LAK on r2SCAN geometries gives an In atom (bonded to 5 O and 1 H; to 6 O without the defect; 1.97 Å from the defect) at interstitial H (charge -1; as H on metal; nearest metals In at 1.9 Å, In at 2.0 Å, In at 2.2 Å, In at 3.0 Å and Zn at 3.3 Å) in amorphous oxide of In and Zn in the atomic ratio 2:1 (remark: such values missed their lab check, which had only other elements; a learned potential made the glass; usually not the lowest form at this charge; includes a lasting rearrangement of the glass) a quadrupole coupling C_Q of ¹¹⁵In of -100 MHz.
HSE06 on r2SCAN geometries predicts that an O atom (bonded to 1 In and 2 Ga; 3.59 Å from the defect) at interstitial H (charge -1; as a hydroxyl; nearest metals Ga at 2.2 Å, Ga at 2.3 Å, In at 2.7 Å, Ga at 3.3 Å and Ga at 3.6 Å) in amorphous oxide of In and Ga in the atomic ratio 1:5 (remark: such values missed their lab check; a learned potential made the glass; the structure isn't a minimum in HSE06; it may ionize in a larger cell; metals trap two of the electrons, and in HSE06 such forms are almost never as stable as charge +1) has a quadrupole coupling C_Q of ¹⁷O of 5.53 MHz.
transition-state theory on r2SCAN+rVV10 predicts that the reaction Hf-O + NH3 → Hf-NH2 + H-O of one molecule with one Hf-O bond in HfAl2O5 with an amorphous structure (for one 2.12 Å Hf–O linkage taken as typical, its attacked Hf having 6 bonds to O and its outgoing O having 2 to Al and 1 to Hf, at 117° and 132° to the linkage) (remark: not checked against measurements; a learned potential made the glass; other bonds change too; includes the molecule's move from another atom, where it may react more easily; the attacked bond doesn't fully break; no tunnelling or back reaction) has a log10 of the prefactor in s⁻¹ (including the zero-point term, 25 °C) of 14.2, a log10 of the prefactor in s⁻¹ (including the zero-point term, 400 °C) of 13.6 and a log10 of the prefactor in s⁻¹ (including the zero-point term, 900 °C) of 13.5.
LC-ωPBE-D3(BJ)/SMD//B3LYP-D4 with no outer waters gives the substitution of C2H4NO2⁻ for H2O in aqueous [V(H2O)6]³⁺ to form [V(C2H5NO2)(OH)(H2O)4]²⁺ (ligand, in any protonation state: glycinate) (remark: the same calculation in ωB97M-V/SMD missed its lab check; the method's mean absolute error on like measurements is 10.4 log units) a log10 of the binding constant at 25 °C of 23.5.